PBEsol gives a (100)-oriented surface of tetragonal double perovskite Sr2ZnWO6 (8.3 Å slab) an ionization potential of 5.5 eV.

SCAN gives BaCdCu4O6 [No. 12] (remark: doubtful: it includes the strain energy of another functional's geometry) a formation enthalpy of -1.1 eV/atom.

r2SCAN predicts that the neutral Cs self-interstitial in CsKIn2Pb2 [No. 99] (simulation box of 24 atoms) has a maximum host-atom displacement Δr_max of 3.148 Å.

r2SCAN predicts that a neutral H interstitial in FeIr2 [No. 11] (simulation box of 24 atoms) has a DOS within ~0.4 eV of EF of 0.786 states/eV per atom, a spin polarization near the Fermi level of 0.45 %, a M_tot per cell of 0.113 Bohr magnetons and a maximum local spin moment of 2.966 Bohr magnetons.